r²SCAN+rVV10 run on SiH3(NMe2) adsorbed on fluorinated MgO(111), with 13.1 bridging F per nm², coverage 1.09 × 10¹⁴ cm⁻², molecular state finished: shortest nonbonded distance from N of the adsorbed species to Mg of the substrate surface = 3.58 Å